Computed values

crystal & system & theory & remark & enthalpy relative to the separated reactants at 298 K [kJ/mol] \\
\hline
the reactant complex of the gas-phase protolysis Ir(cod)Cp + HCOOH → Ir(HCOO)(cod) + CpH & singlet; cod: 1,5-cyclooctadiene & r²SCAN-D4//ωB97X-D3(BJ) & not checked against measurements & -36.7 \\
reactant complex of the gas-phase ligand exchange Ir(cod)Cp + AlH3 → IrH(cod) + AlH2Cp & singlet; cod: 1,5-cyclooctadiene & r²SCAN-D4//ωB97X-D3(BJ) & not checked against measurements & -63.2 \\
product complex of the gas-phase protolysis Ir(Me-amd)(CO)2 + CH3OH → Ir(CH3O)(CO)2 + HMe-amd & singlet; HMe-amd: N,N'-dimethylacetamidine, Me-amd: N,N'-dimethylacetamidinate & PW6B95-D3(BJ)//ωB97X-D3(BJ) & not checked against measurements & -41.0 \\
product complex of the gas-phase ligand exchange Ni(CH2CHCH2)Cp + SiCl4 → NiCpCl + SiCl3CH2CHCH2 & spin singlet & ωB97M-V//ωB97X-D3(BJ) & not checked against measurements & -32.8 \\
the reactant complex of the gas-phase ligand exchange TaCp(CO)4 + AlH3 → TaH(CO)4 + AlH2Cp & singlet & r²SCAN-D4//ωB97X-D3(BJ) & not checked against measurements & -44.0 \\
product complex of the gas-phase ligand exchange Rh(C2H4)2(acac) + SiH2Cl2 → Rh(C2H4)2Cl + SiH2ClOC(CH3)(CHC(CH3)(O)) & singlet; acac: acetylacetonate & r²SCAN-D4//ωB97X-D3(BJ) & not checked against measurements & -28.8 \\
reactant complex of the gas-phase reaction Ru(acac)2(CO) + cyclo[NHSiH2NHSiH2] → RuH(cyclo[NSiH2NHSiH2])(acac)2(CO) & singlet; second reactant: a molecular model of a silazane ring of two Si; surface modeled: silicon nitride; acac: acetylacetonate & PW6B95-D3(BJ)//ωB97X-D3(BJ) & not checked against measurements; a structure keeps a stray imaginary mode & -103.1 \\
gas-phase WBr5 + GeH4 ligand-exchange product complex before dissociation into WHBr4 and GeH3Br & doublet state & r²SCAN-D4//ωB97X-D3(BJ) & not checked against measurements; strong spin-orbit coupling is left out & -7.1 \\
reactant complex of the gas-phase ligand exchange Ir(acac)3 + AlH3 → IrH(acac)2 + AlH2(acac) & singlet; acac: acetylacetonate & ωB97M-V//ωB97X-D3(BJ) & not checked against measurements & -90.8 \\
exit-channel complex of the gas-phase InCl$_{3}$ + GeH$_{3}$ → InCl$_{2}$ + GeH$_{3}$Cl abstraction & doublet state & r²SCAN-D4//ωB97X-D3(BJ) & not checked against measurements & -89.3 \\
the reactant complex of the gas-phase oxidative addition Pt(PF3)3 + CH3CH2I → Pt(C2H5)I(PF3)3 & singlet & PW6B95-D3(BJ)//ωB97X-D3(BJ) & not checked against measurements & -46.1 \\
reactant complex of the gas-phase ligand exchange Sc(Me-amd)Cp2 + AlH3 → ScHCp2 + AlH2(Me-amd) & singlet; Me-amd: N,N'-dimethylacetamidinate & PBE0-D3(BJ)//ωB97X-D3(BJ) & not checked against measurements & -104.4 \\
the product complex of the gas-phase ligand exchange ScBr3 + In(CH3)3 → Sc(CH3)Br2 + In(CH3)2Br & singlet & ωB97M-V//ωB97X-D3(BJ) & not checked against measurements & -134.1 \\
intermediate of the gas-phase ligand exchange Cu(P(CH3)3)(acac) + Al(CH3)3 → Cu(P(CH3)3)(CH3) + Al(acac)(CH3)2 & singlet, with both the old and the new bonds, off the path; acac: acetylacetonate & PW6B95-D3(BJ)//ωB97X-D3(BJ) & not checked against measurements & -121.7 \\
reactant complex of the gas-phase insertion SiH(N(CH3)2)3 + SiCl2 → CH3N(CH3)Si(N(CH3)2)(SiHCl2)N(CH3)CH3 & spin singlet & PW6B95-D3(BJ)//ωB97X-D3(BJ) & not checked against measurements & -88.8 \\
prereaction complex for gas-phase formation of Rh(NH$_{2}$)$_{2}$F$_{4}$ and HF from Rh(NH$_{2}$)F$_{5}$ and NH$_{3}$ by protonolysis & doublet state & ωB97M-V//ωB97X-D3(BJ) & not checked against measurements; spin-contaminated & -130.5 \\